Simulation summary

r2SCAN + T-matrix and Boltzmann transport gives Gd at the Si position in 3C-carborundum (defect charge -1, carrier-phonon scattering not included) (remark: this method missed its lab check on dopants that give free carriers; the defect's scattering is probably a little low) a threshold defect concentration (lowering the lattice thermal conductivity at 300 K by 10%) of 1.9e+18 cm⁻³ and a threshold defect concentration (lowering the lattice thermal conductivity at 300 K by 50%) of 3.9e+19 cm⁻³.